Calculations on AlScLa<sub>2</sub>O<sub>6</sub> (space group P-6m2) with HSE06 hybrid DFT yield a computed energy gap of 4.94 eV.